Computed values

AuGa5 intermetallic (C2/m) / r2SCAN meta-GGA / plasma frequency: 5.88 eV / rms Fermi velocity: 9.03 ×10⁵ m/s / resistivity times mean free path: 14.0 ×10⁻¹⁶ Ω m² / lowest plasma frequency: 4.79 eV / highest plasma frequency: 7.50 eV / resistivity times mean free path along best axis: 9.19 ×10⁻¹⁶ Ω m²
cobalt rhodium telluride Co2RhTe6 (C2/m) / r2SCAN meta-GGA / plasma frequency: 2.21 eV / rms Fermi velocity: 4.16 ×10⁵ m/s / resistivity times mean free path: 46.6 ×10⁻¹⁶ Ω m² / lowest plasma frequency: 1.04 eV / highest plasma frequency: 2.81 eV / resistivity times mean free path along best axis: 31.8 ×10⁻¹⁶ Ω m²
MgNiRhSn intermetallic (F-43m) / r2SCAN meta-GGA / plasma frequency: 5.94 eV / rms Fermi velocity: 5.58 ×10⁵ m/s / resistivity times mean free path: 8.39 ×10⁻¹⁶ Ω m²
CaMg3Cu2 (P6/mmm) / r2SCAN meta-GGA / plasma frequency: 5.82 eV / rms Fermi velocity: 8.21 ×10⁵ m/s / resistivity times mean free path: 13.1 ×10⁻¹⁶ Ω m² / lowest plasma frequency: 5.08 eV / highest plasma frequency: 7.07 eV / resistivity times mean free path along best axis: 9.58 ×10⁻¹⁶ Ω m²